Simulation summary

GdBiTi2O7 (P21)
functional: r²SCAN+U
shear modulus: 74 GPa
Young's modulus: 191 GPa

SmAgBi2 (P4/nmm)
functional: r2SCAN
shear modulus: 25 GPa
Young's modulus: 67 GPa

Po3Se4 (C2/c)
functional: r²SCAN+rVV10
shear modulus: 14 GPa
Young's modulus: 36 GPa

Co3Ga3O8 (P4_332)
functional: r2SCAN
shear modulus: 82 GPa
Young's modulus: 218 GPa

BaAg9 (C2/m)
functional: PBEsol
shear modulus: 19 GPa
Young's modulus: 53 GPa

karrooite (MgTi2O5) (Cmcm)
functional: r²SCAN+rVV10
shear modulus: 79 GPa
Young's modulus: 208 GPa
lab value: Young's modulus = 250 GPa (298 K)

VP2 (C2/m)
functional: r2SCAN
shear modulus: 130 GPa
Young's modulus: 307 GPa

Ta3V5N10 (Cmcm)
functional: r2SCAN
shear modulus: 187 GPa
Young's modulus: 459 GPa

TiW3 (Immm)
functional: r2SCAN
shear modulus: 94 GPa
Young's modulus: 252 GPa

CsVSe2 (P-1)
functional: r2SCAN
shear modulus: 7 GPa
Young's modulus: 17 GPa

Y2AlTeSeBr3Cl2 (P-1)
functional: r2SCAN
shear modulus: 5 GPa
Young's modulus: 13 GPa

L21 ScPt2In
functional: r2SCAN
shear modulus: 27.6 GPa
Young's modulus: 78.1 GPa

YAg3S2Cl2 (R-3m)
functional: r2SCAN
shear modulus: 16 GPa
Young's modulus: 44 GPa

Mg2Fe3GeSi2N8 (P-4)
functional: r2SCAN
shear modulus: 90 GPa
Young's modulus: 233 GPa

Pt2TiO6 (P2_12_12)
functional: r²SCAN+U
shear modulus: 102 GPa
Young's modulus: 267 GPa

LiCo4GaO8 (P213)
functional: r²SCAN+U
shear modulus: 88 GPa
Young's modulus: 230 GPa

Ba4Bi2Cd2O10(O2) (P1)
functional: r²SCAN+rVV10
shear modulus: 39 GPa
Young's modulus: 104 GPa

Y4BS3 (Cmmm)
functional: PBEsol
shear modulus: 63 GPa
Young's modulus: 154 GPa

LiIn2MoF6 (Fm-3m)
functional: r²SCAN+U
shear modulus: 11 GPa
Young's modulus: 30 GPa

Cu2NiO4 (C2/c)
functional: r²SCAN+U
shear modulus: 63 GPa
Young's modulus: 166 GPa

HfMo (Pm-3m)
functional: r2SCAN
shear modulus: 33 GPa
Young's modulus: 92 GPa

TiNb2C3 (I4/mmm)
functional: r2SCAN
shear modulus: 213 GPa
Young's modulus: 516 GPa

AuGeSiP3 (Cc)
functional: r²SCAN+rVV10
shear modulus: 49 GPa
Young's modulus: 126 GPa

NaCuPt2O6 (Cmmm)
functional: r²SCAN+U
shear modulus: 56 GPa
Young's modulus: 150 GPa